Si self-diffusion along the Σ3 (112)[1-10] symmetric tilt grain boundary in diamond-cubic Si, charge 0
functional: DD-PBE0
remark: not checked against measurements
formation energy of a Si vacancy, E_f^vac: 3.19 eV
formation energy of the Si self-interstitial atom (SIA): 2.32 eV

SiH3Cl* → SiH3* + Cl* on W-precovered, Si-terminated tetragonal WSi2(112) (18.5 W/nm²), 1.24 nm² cell
functional: r2SCAN+rVV10//rev-vdW-DF2
remark: the same calculation in rev-vdW-DF2 missed its lab check on clean surfaces' barriers; the layer is metastable; no saddle, as the path falls straight to the products; a reactant or product has no intact minimum
E_a,app along the proposed path (gas-phase reactant as reference): -3.72 eV

reactant-complex minimum on the gas-phase potential energy surface for the protolysis Al(CH3)2Cl + (CH3)2NNH2 → Al(CH3N(CH3)NH)(CH3)Cl + CH4, singlet
functional: PBE0-D3(BJ)//ωB97X-D3(BJ)
remark: not checked against measurements
ΔH_298 with respect to the isolated reactants: -130.3 kJ/mol

aqueous [Ge(C2H5NO2)(OH)(H2O)]⁺ ion, trigonal pyramidal, singlet, ligand bound by 1 carboxyl O, protonated at amine N; ligand, in any protonation state: glycinate
functional: B3LYP-D4/C-PCM with no outer waters
max. harmonic vib. freq.: 3774 cm⁻¹

amorphous oxide with a metal composition of In:Ga:Zn = 4:1:1, In atom (neighbours O at 2.12, 2.13, 2.14, 2.18 and 2.22 Å; nearest metal Ga at 3.15 Å; 2.54 Å from the defect) at interstitial H (charge +1; as a hydroxyl; nearest metals In at 2.5 Å, Zn at 2.5 Å, In at 2.6 Å, In at 2.8 Å and In at 3.0 Å)
functional: LAK ΔSCF on r2SCAN geometries
remark: not checked against measurements; a learned potential made the glass; without the cell's charged background, about 0.2 eV higher per unit of positive charge
In 3d core-level shift (CLS) from the mean In binding energy in the pristine film: 0.74 eV

4H-SiC [#186], silicon self-interstitial, 4H polytype, charge +1, spin 1/2, about C1 symmetry, nucleus: C with 5 Si at 1.84 to 2.05 Å, 2.02 Å from the atom with the most spin
functional: PBEsol on HSE06 geometries
remark: this charge is never the stable one; probably depends on the cell's size; sensitive to the k-mesh
carbon-13 contact hyperfine coupling: 59.3 MHz
dipolar ¹³C hyperfine coupling constant T (A∥ = a_iso + 2T): -0.49 MHz
N↑ − N↓ in the atom's Voronoi cell: 0.016 electrons

Zr(NMe2)4 adsorbed on hydroxylated monoclinic HfO2(001), with 7.6 bridging OH per nm², coverage 0.95 per nm², reacted: ZrC8H26N4 (with H2 from the surface, on O)
functional: HSE06-D3//r2SCAN+rVV10
remark: not checked against measurements; other products may be lower
reactive adsorption energy E_ads vs. gas-phase adsorbate (more negative = stronger binding): -3.13 eV

near-interface Si dangling bond (back bonds: 2 Si, 1 O) in Al2O3 on Si(001), 0.6 Å into the Si from interface 2, the lower (001) face of Si against Al2O3, total charge 0, reaction: Si-H → bare Si + H on a nearby anion
functional: r²SCAN
remark: one path at one site in one model; the same calculation in HSE06 missed its lab check
forward energy barrier: 2.08 eV
reverse activation energy: 0.30 eV
E_FS − E_IS: 1.78 eV

alpha-quartz GeO2 [P3121], Mg on Ge's site, charge +1, spin 3/2, about C2 symmetry, nucleus: Ge with 4 O at 1.73 to 1.75 Å, 4.03 Å from the atom with the most spin, mean of 2 alike
functional: r2SCAN on HSE06 geometries
remark: a lower, rearranged state exists; the ground state is unsure
⁷³Ge quadrupolar coupling constant: 10.5 MHz
N↑ − N↓ in the atom's Voronoi cell: -0.007 electrons

Zn4SeS3 [P-43m], P on S's site, an ordered alloy
functional: HSE06
remark: not checked against measurements
zero-phonon line energy E_ZPL for capture of an electron by the defect with charge 0: 2.27 eV
structural relaxation energy after a defect of charge 0 captures an electron: 0.46 eV
mean phonon energy ħω for electron capture at q = 0: 28 meV
lower bound on the Huang–Rhys factor S for electron capture in charge state 0: 16.5
classical activation energy for non-radiative electron capture by a centre of charge 0: 1.79 eV
luminescence band maximum for radiative capture of an electron by the defect with charge 0: 1.81 eV

In-adatom-stabilized clean InN(0001)-(2×2) surface, reaction NH2N(CH3)2(g) → NH2* + N(CH3)2* (dissociative adsorption; NH2 goes to the In rest atom and N(CH3)2 to the In adatom) at an adatom and the nearest rest atom (bare In and bare In), 1.30 nm² cell
functional: rev-vdW-DF2//r2SCAN+rVV10
remark: r2SCAN+rVV10 missed its lab check on barriers; its electronic state is in doubt; the surface has already gained unpaired spins
E_a (relative to the adsorbed state): 0.77 eV

densified form of amorphous SiO2, reaction Si-O + HCl → Si-Cl + H-O of one molecule with one Si-O bond, at one 1.65 Å bond picked for a low transition state, with the attacked Si bonded to 4 O, and the leaving O to 2 Si at an angle of 116° to the bond
functional: r2SCAN+rVV10
remark: this method missed its lab check on reaction energies; the glass is a bond-switching model
Gibbs free energy of reaction at 25 °C with each gas at 1 bar: 0.94 eV
Gibbs free energy of reaction at 400 °C with each gas at 1 bar: 1.50 eV
Gibbs free energy of reaction at 900 °C with each gas at 1 bar: 2.20 eV